Calculations on tetragonal CdMnO2 (space group I-42d, no. 122) (start: HSE06) with spin-polarised G0W0@HSE06 yield a separation between the conduction band edge and the lowest unoccupied d level in G₀W₀ starting from HSE06 of 5.52 eV.
With PBE, we obtain for Tl3Ag5Te4 (space group R3m) a magnetization M of 0.00 μB/atom.
With r2SCAN+U linear response, Monte Carlo, we obtain for monoclinic Cr5F13 (space group C2/m, no. 12) (transition: Néel) a Néel temperature from linear-response theory of 91 K.
With PBE, we obtain for cubic EuHfO3 (space group Pm-3m, no. 221) a mean atomic volume of 14.2 Å³ per atom.
Calculations on Cu2IO6 (space group P42/mnm) with r2SCAN yield a magnetization M of 0.00 μB/atom.
With r2SCAN+rVV10, we obtain for BaTaSe3 (space group P63/mmc) a mass density of 7.06 g/cm3, an energy above the lowest-energy combination of other phases of -8 meV per atom, an energy of cohesion of 5.27 eV per atom and a density of states at the Fermi energy of 0.25 per eV per atom.
Calculations on hexagonal AgLaPb (space group P6_3mc, no. 186) with PBE yield a formation energy per atom of -0.51 eV per atom.
Calculations on trigonal BaGa4H4Sr (space group P-3m1, no. 164) with r2SCAN yield a mean atomic volume of 16.6 Å³ per atom.
Calculations on orthorhombic K2Mn3S4 (space group C222, no. 21) with PBE yield a magnetization M of 0.56 μB/atom.
With r2SCAN, we obtain for orthorhombic Ga4Lu2Zr3 (space group Cmcm, no. 63) a mass density of 8.16 g/cm3, an energy of cohesion of 4.68 eV per atom and a density of states at the Fermi energy of 0.92 per eV per atom.
With r2SCAN, we obtain for monoclinic Ce2O27W9 (space group P2/m, no. 10) (remark: the magnetic order is undecided) a magnetization M of 0.04 μB/atom.
Calculations on KNaPd (space group Pnma) with HSE06 yield a theoretical band gap of 0.29 eV.
Calculations on monoclinic Mn2O3 (space group C2/c, no. 15) (double counting: following, kelvin: 600) with PBEsol+DMFT at 600 K yield a magnetic-ion share of the DOS at whichever edge of that gap has the smaller share of 66 %.
Calculations on rhombohedral N2SnSr (space group R-3m, no. 166) with DD-r2SCANH with spin-orbit coupling yield an offset of the lowest direct gap above the band gap computed with DD-r²SCANH of 0.00 eV.
With r2SCAN, we obtain for Hf6Co23 (space group Fm-3m) a mean atomic volume of 12.8 Å³ per atom.
With r2SCAN, we obtain for orthorhombic AcCdInO4 (space group Pnma, no. 62) a mass density of 7.52 g/cm3, an energy above the lowest-energy combination of other phases of 75 meV per atom and an energy of cohesion of 4.90 eV per atom.